HSE06 run on AlB2P2As (C2), Se substituting for P (next to 2 Al and 2 B), 1 in 12 finished: substitution energy = 0.65 eV
HSE06 run on PtRh3 (Pm-3m), point defect Ag_Rh, sublattice concentration 1/24 finished: substitution energy = 0.79 eV
PBEsol run on IrWHf2O8 (Cmmm), neutral point defect Vac_Hf, calculated in a cell of 24 atoms finished: net spin moment of the cell = 2 μB, largest spin moment on one atom = 0.708 μB
r²SCAN+SOC run on Al2Sc3Lu3N (Fmm2) finished: density of states within about 0.4 eV of the Fermi level = 0.794 states/eV per atom, energy of mixing from Sc6Al2N and Lu6Al2N in the Fm-3m structure = 5.787 meV/atom
PBEsol+D3(BJ) run on Al2BaS2Se2 (Cccm), neutral point defect Li_i, calculated in a cell of 42 atoms finished: net spin moment of the cell = 1 μB, largest spin moment on one atom = 0.050 μB
PBEsol run on Cu2ZnSnS4 (I-42m), Ca substituting for Zn, 1 in 4 finished: substitution energy = -1.69 eV
PBEsol run on Ba4Se3Te (Pmmm) finished: bulk modulus = 38 GPa
PBEsol run on NiNb8 (I4/mmm) finished: density of states within about 0.2 eV of the Fermi level = 0.980 states/eV per atom, shear modulus (Hill average) = 46.71 GPa, Young's modulus (Hill average) = 129.4 GPa, elastic constant C11 = 254.3 GPa, elastic constant C12 = 168.2 GPa, elastic constant C13 = 144.0 GPa
BLYP run on Zr5N5O2 (C2/m), neutral point defect Vac_O, 36-atom supercell, elemental reference states (remark: doubtful: it includes the strain energy of another functional's geometry) finished: formation energy = 6.01 eV
HSE06 run on MgAl2O4 (Cmcm), Ta substituting for Al, 1 in 12 finished: theoretical widest gap near the Fermi level = 3.808 eV, theoretical gap between filled and empty levels = 1.865 eV, net spin moment of the cell = 2 μB, largest spin moment on one atom = 1.343 μB
r2SCAN run on HfRhPtAl (I-4m2), Si substituting for Al, 1 in 8 finished: lattice constant a = 4.114 Å, lattice constant c = 7.424 Å, mean distance from the doped site to its 12 nearest neighbours = 2.814 Å, change in volume per atom = -0.204 %
HISS run on Ga5Mn2 (100) surface (P4/mbm), slab thickness = 8.7 Å finished: net magnetic moment = 1.08 μB per atom
rSCAN run on Ba3Sr5S8 (Amm2) (remark: doubtful: it includes the strain energy of another functional's geometry) finished: energy of mixing from BaS and SrS in the P63/mmc structure = 23.84 meV/atom
AM05 run on TiNbAl2 (P4/mmm), Ta substituting for Nb, 1 in 8 finished: density of states within about 0.4 eV of the Fermi level = 0.628 states/eV per atom
r2SCAN run on Hf6TiN7 (I4/mmm) finished: density of states within about 0.4 eV of the Fermi level = 0.327 states/eV per atom
HSE12s run on Mg4La2IrRh (Amm2), (010) surface, 4.1 Å film (remark: doubtful) finished: density of states within about 0.2 eV of the Fermi level = 0.530 states/eV per atom
HSE06 run on Y2Te3 (001) surface (Fddd), slab thickness = 6.4 Å finished: theoretical band gap = 1.85 eV
optB86b-vdW run on anatase TiO2 (I41/amd), point defect Pd_Ti, sublattice concentration 1/10 (remark: doubtful: it includes the strain energy of another functional's geometry) finished: substitution energy = 9.13 eV
HSE06 run on AlTlI4 (P21/c) finished: theoretical widest gap near the Fermi level = 4.430 eV, theoretical gap between filled and empty levels = 4.430 eV
MACE-MPA-0 (machine-learned potential) run on GaY3Se6 (Cmc21) finished: formation energy = -1.56 eV per atom
HISS run on delta-Al3Ni2 (P-3m1), Sc substituting for Al (6-fold site), 1 in 18 finished: density of states within about 0.4 eV of the Fermi level = 0.221 states/eV per atom
r2SCAN run on Ca2SnO4 (Pbam), Cd substituting for Sn, 1 in 4 finished: theoretical widest gap near the Fermi level = 2.485 eV, theoretical gap between filled and empty levels = 0.086 eV [expt.: undoped Ca2SnO4 (Pbam): band gap 5.05 eV]
TASK run on FeGeO3 clinopyroxene (C2/c) finished: net magnetic moment = 0.80 μB per atom
HISS run on GaIn5P6 (100) surface (C2), slab thickness = 12.3 Å (remark: doubtful: it includes the strain energy of another functional's geometry) finished: surface energy = 0.78 J/m²